First-principles data

rev-vdW-DF2 run on trigonal molybdenum tungsten sulfide (MoW2S8) (P-3m1, trigonal) finished: mean density of states in a window of roughly ±0.4 eV centred on E_F = 0.482 states/eV per atom
HSE run on monoclinic Sn2Ag2SiGeSe8 (C2, monoclinic), -1% biaxial strain in the (010) plane finished: mean density of states in a window of roughly ±0.4 eV centred on E_F = 0.351 states/eV per atom
GGA-PBEsol run on copper(II) aluminate spinel, +0.5% uniaxial strain along [111] finished: mean density of states in a window of roughly ±0.4 eV centred on E_F = 0.486 states/eV per atom, spin polarization around the Fermi energy = -69.23 %, maximum local spin moment = 0.634 μB, energy difference ΔE with respect to the unstrained lattice = 0.115 meV/atom, uniaxial stress (+ tensile, − compressive) = 1.018 GPa
TASK run on Ca3Cr2O7 (I4/mmm) (remark: not the ground state) finished: mean density of states in a window of roughly ±0.4 eV centred on E_F = 0.386 states/eV per atom, spin polarization around the Fermi energy = 100 %, maximum local spin moment = 2.115 μB
GGA-PBEsol run on TaNb2Ni2Al7 (Cm), +2% biaxial strain in the (100) plane finished: mean density of states in a window of roughly ±0.4 eV centred on E_F = 0.640 states/eV per atom, energy difference ΔE with respect to the unstrained lattice = 10.39 meV/atom, avg. in-plane stress (+ = tension) = 5.444 GPa
GGA-PBEsol run on orthorhombic hafnium zirconium niobium sulfide (HfZr2NbS8) (C222, orthorhombic) finished: mean density of states in a window of roughly ±0.4 eV centred on E_F = 0.374 states/eV per atom
DFT-LDA run on Sc2IrNi2Pt (C2/m) finished: mean density of states in a window of roughly ±0.4 eV centred on E_F = 0.886 states/eV per atom
GGA-PBEsol run on V2NiRu7Si6 (Fmm2), -2.25% biaxial strain in the (001) plane finished: mean density of states in a window of roughly ±0.4 eV centred on E_F = 0.576 states/eV per atom, energy difference ΔE with respect to the unstrained lattice = 18.28 meV/atom, avg. in-plane stress (+ = tension) = -10.02 GPa